crystal & space group & system & functional & remark & result \\
\hline
Ga dangling bond with three N back-bonds where Si replaces the Ga, near the Si$_3$N$_4$/Al$_{0.25}$Ga$_{0.75}$N interface on the polar faces & - & in the Al$_{0.25}$Ga$_{0.75}$N layer, 0.6 Å from its metal-polar (0001) boundary with Si$_3$N$_4$ (interface 1) & TASK & one site in one model; shallow levels aren't counted; the defect moves or rebonds away from this site & stable charge state at the VBM of Al$_{0.25}$Ga$_{0.75}$N 2 e; stable charge q at the Al$_{0.25}$Ga$_{0.75}$N conduction-band edge Fermi level position 0.00 e \\
amorphous indium gallium zinc oxide with an atomic ratio of In:Ga:Zn = 1:4:1 & - & Ga atom (bonded to 5 O; 2.55 Å from the defect) at interstitial H (charge +1; as a hydroxyl; nearest metals Zn at 2.5 Å, Ga at 2.6 Å, In at 2.6 Å, Ga at 2.8 Å and Ga at 2.8 Å) & r²SCAN & such values missed their lab check; a learned potential made the glass; includes a lasting rearrangement of the glass & ⁷¹Ga NMR quadrupolar coupling parameter C_Q 25.1 MHz; asymmetry parameter η of the electric field gradient tensor 0.66 \\
(101)-oriented α-cristobalite SiO$_2$ with a single-silanol surface concentration of 4.9 × 10¹⁴ cm⁻² & - & Br atom (bonded to Ta; Br-Ta 2.48 Å; one of 4 alike) of intact adsorbed TaBr5, adsorbed at an areal density of 0.61/nm² & HSE06 ΔSCF on r2SCAN+rVV10 geometries & not checked against measurements & Br 3d5/2 core-electron binding-energy shift relative to molecular TaBr$_5$ in the gas phase, Br bound to Ta, mean over 5 atoms -1.30 eV \\
rhombohedral Bi2Te3 & R-3m & H on Te's site, on the 6c site with 3 Bi + 2 Te neighbours at a mean 3.36 Å, in the growth that favours it most, with chemical potentials relative to the elements of -0.71 eV for H and -0.45 eV for Te & r2SCAN+rVV10 with HSE06 band edges & not checked against measurements & charge-state +1 formation energy (E$_F$ at the VB maximum) 1.66 eV; charge-state 0 formation energy (E$_F$ at the VB maximum) 2.44 eV; charge-state -1 formation energy (E$_F$ at the VB maximum) 3.02 eV; charge-state -2 formation energy (E$_F$ at the VB maximum) 3.82 eV; charge-state -3 formation energy (E$_F$ at the VB maximum) 3.98 eV; defect formation enthalpy with the Fermi energy at midgap 2.08 eV \\
bare W(110) & - & C atom (in CO; bonded to O, and to 4 W of the surface) of the adsorbed product of the step Co(C5H5)(CO)* → Co(C5H5)* + CO* (earlier: CoCp(CO)2 dissociates at its bond to CO), coverage 0.88 per nm² & r2SCAN ΔSCF on r2SCAN+rVV10 geometries & its lab check passed, but had no case like this; the product may have lower forms & C 1s binding energy (referenced to the Fermi level, calibrated to one measured line) 284.72 eV \\
MgZnO$_2$ (Pmc2₁) with Ge replacing 3.12% of the Mg atoms, a dopant density of 6.6×10²⁰ cm⁻³ & - & atomically ordered alloy, neutral dopants on a regular lattice, r2SCAN cell of the dopant-free crystal, SOC off & TASK on r2SCAN geometries & not checked against measurements & v$_{doped}$/v$_{undoped}$ (conduction band velocity, supercell folding corrected, at the filling level for one electron per dopant) 0.93; fraction of spectral weight remaining in the unfolded conduction band at the one-electron-per-dopant filling level 89 %; Ge character of the conduction band at the Fermi level corresponding to one electron per dopant 2.2 %; site-projected conduction-band weight (replaced atom, before doping, at the level reached with one electron per dopant) 0.3 % \\
reactant complex of the gas-phase abstraction MoO2(acac)2 + OH → MoO2(CH3C(O)CHC(CH2)O)(acac) + H2O & - & doublet; acac: acetylacetonate & PBE0-D3(BJ)//ωB97X-D3(BJ) & not checked against measurements & enthalpy relative to the separated reactants at 298 K -40.3 kJ/mol \\
HCOOH(ads) on Pt(111) & - & - & detailed balance with unit sticking on optB88-vdW//rev-vdW-DF2 & the same calculation in rev-vdW-DF2 missed its lab check on binding energies & log10 k$_{des}$ (s⁻¹) at 200 °C 9.9; log10 k$_{des}$ (s⁻¹) at 300 °C 11.0; log10 k$_{des}$ (s⁻¹) at 400 °C 11.7 \\